Calculated properties

optB88-vdW//rev-vdW-DF2 gives the elementary step Si3H8* → SiH3SiH2SiH2* + H* on the Si termination of C54-TiSi2(111) at 8.8 nm⁻² Si precoverage (simulation cell of 1.36 nm² in the surface plane) (remark: the same calculation in rev-vdW-DF2 missed its lab check on clean surfaces' barriers) an E_TS − E_IS, with the adsorbed reactant as initial state of 0.90 eV, an activation barrier for the back reaction starting from separately adsorbed products of 1.43 eV and a transition-state level on the energy profile, with the gas-phase reactant as zero of 0.28 eV.

RPBE//rev-vdW-DF2 predicts that the reaction CHOH* → COH* + H* on Ru(10-15) has an E_TS − E_IS, with the adsorbed reactant as initial state of 0.35 eV.

rev-vdW-DF2 predicts that cyclo[CH(SiCl2)CHCHCHCH]* → cyclo[CH(SiCl)CHCHCHCH]* + Cl* on Si-terminated PtSi(011) (b < a < c) (remark: this method missed its lab check) has an E_TS − E_IS, with the adsorbed reactant as initial state of 0.49 eV.

optB88-vdW//rev-vdW-DF2 gives the reaction Mo((CH3)3CN)(N(CH3)2)2* → Mo((CH3)3CN)(N(CH3)2)* + N(CH3)2* on Mo(110) (remark: the same calculation in rev-vdW-DF2 missed its lab check) an E_TS − E_IS, with the adsorbed reactant as initial state of 0.59 eV.

rev-vdW-DF2 predicts that dissociation of adsorbed COOH into CO2* and H* on Si-terminated t-WSi2(112) (tetragonal) (remark: this method missed its lab check) has an E_TS − E_IS, with the adsorbed reactant as initial state of 0.16 eV.

RPBE//rev-vdW-DF2 gives the elementary step CHCNH* + * → CNH* + CH* on Rh(111) an E_TS − E_IS, with the adsorbed reactant as initial state of 0.72 eV.

rev-vdW-DF2 gives the reaction SiH2Cl2* → SiH2Cl* + Cl* on Ni/Si-terminated NiSi(111) (remark: this method missed its lab check; the saddle is mainly another motion than the bond's breaking; further bonds break past the saddle) an E_TS − E_IS, with the adsorbed reactant as initial state of 0.32 eV and a transition-state level on the energy profile, with the gas-phase reactant as zero of -0.08 eV.

RPBE//rev-vdW-DF2 gives CH2CHCH(CH2)O* → CH2CHCHCH2* + O* on Ir(111) an E_TS − E_IS, with the adsorbed reactant as initial state of 1.11 eV.

optB88-vdW//rev-vdW-DF2 gives AlHBr(ads) → AlH(ads) + Br(ads) on Al3Sc(111) with mixed Al/Sc termination (remark: the same calculation in rev-vdW-DF2 missed its lab check) an E_TS − E_IS, with the adsorbed reactant as initial state of 0.21 eV.

optB88-vdW//rev-vdW-DF2 gives C2H5(ads) → C2H4(ads) + H(ads) on CoSi2(110) with mixed Co/Si termination (remark: the same calculation in rev-vdW-DF2 missed its lab check; the barrier may be too low, as DFT didn't follow the whole path) an E_TS − E_IS, with the adsorbed reactant as initial state of 0.88 eV.

r²SCAN+rVV10//rev-vdW-DF2 predicts that CCC* → C2* + C* on the Al-terminated θ-CuAl2 (001) surface (remark: the same calculation in rev-vdW-DF2 missed its lab check; the surface itself rearranges; a much lower path may exist) has an E_TS − E_IS, with the adsorbed reactant as initial state of 1.43 eV.

optB88-vdW//rev-vdW-DF2 predicts that splitting of chemisorbed Ru(OH) into adsorbed RuO and a hydrogen adatom on Al-terminated RuAl(100) (remark: the same calculation in rev-vdW-DF2 missed its lab check) has an E_TS − E_IS, with the adsorbed reactant as initial state of 1.08 eV.

rev-vdW-DF2 predicts that CH3N(CH)CCH2(ads) → CH3N(CH)CCH(ads) + H(ads) on CoAl(110) with mixed Al/Co termination (remark: this method missed its lab check) has an E_TS − E_IS, with the adsorbed reactant as initial state of 0.31 eV.

optB88-vdW//rev-vdW-DF2 gives the reaction Ti(N(CH3)2)2Cl2* → Ti(N(CH3)2)Cl2* + N(CH3)2* on Al-terminated γ-TiAl(110) (remark: the same calculation in rev-vdW-DF2 missed its lab check) an E_TS − E_IS, with the adsorbed reactant as initial state of 0.68 eV and a transition-state level on the energy profile, with the gas-phase reactant as zero of -1.73 eV.

r²SCAN+rVV10//rev-vdW-DF2 predicts that ZnCl* → Zn* + Cl* on Cu(111) (remark: the same calculation in rev-vdW-DF2 missed its lab check) has an E_TS − E_IS, with the adsorbed reactant as initial state of 0.24 eV.

r²SCAN+rVV10//rev-vdW-DF2 predicts that Al(N(CH3)2)(acac)* decomposition to Al(N(CH3)2)* + acac* over IrAl(110) (Al/Ir-terminated) (acac: acetylacetonate) (remark: the same calculation in rev-vdW-DF2 missed its lab check; the saddle has no imaginary mode on a rigid slab; the surface itself rearranges; a much lower path may exist; DFT didn't follow the whole path) has an E_TS − E_IS, with the adsorbed reactant as initial state of 1.77 eV.